tetragonal MnCoN₂ [#122] by r²SCAN -> ε2 at 3 eV excluding the intraband (Drude) term 12, ε2 at 5 eV excluding the intraband (Drude) term 5.7
V4AuGaN2 [P-6m2] by r²SCAN -> ε2 at 3 eV excluding the intraband (Drude) term 14, ε2 at 5 eV excluding the intraband (Drude) term 11
monoclinic Pt₃Pd₄Nb₄ [#12] by r²SCAN -> ε2 at 0.5 eV excluding the intraband (Drude) term 81, ε2 at 0.75 eV excluding the intraband (Drude) term 56, ε2 at 1 eV excluding the intraband (Drude) term 45, ε2 at 1.25 eV excluding the intraband (Drude) term 39, ε2 at 1.5 eV excluding the intraband (Drude) term 30, ε2 at 2 eV excluding the intraband (Drude) term 21
LaYAu2 [P4/mmm] by r²SCAN -> ε2 at 3 eV excluding the intraband (Drude) term 4.4, ε2 at 5 eV excluding the intraband (Drude) term 9.0
hexagonal Rh₆HfGe₄ [#187] by r²SCAN -> ε2 at 3 eV excluding the intraband (Drude) term 15, ε2 at 5 eV excluding the intraband (Drude) term 11
tetragonal Ir₂Ta₂Ca [#139] by r²SCAN -> ε2 at 0.5 eV excluding the intraband (Drude) term 28, ε2 at 0.75 eV excluding the intraband (Drude) term 37, ε2 at 1 eV excluding the intraband (Drude) term 37, ε2 at 1.25 eV excluding the intraband (Drude) term 20, ε2 at 1.5 eV excluding the intraband (Drude) term 14, ε2 at 2 eV excluding the intraband (Drude) term 13
tetragonal FeCo₂Ge [#123] by r²SCAN -> ε2 at 0.5 eV excluding the intraband (Drude) term 44, ε2 at 0.75 eV excluding the intraband (Drude) term 32, ε2 at 1 eV excluding the intraband (Drude) term 18, ε2 at 1.25 eV excluding the intraband (Drude) term 16, ε2 at 1.5 eV excluding the intraband (Drude) term 18, ε2 at 2 eV excluding the intraband (Drude) term 30
trigonal Ga₂Zn₂YLa [#164] by r²SCAN -> ε2 at 3 eV excluding the intraband (Drude) term 12, ε2 at 5 eV excluding the intraband (Drude) term 9.3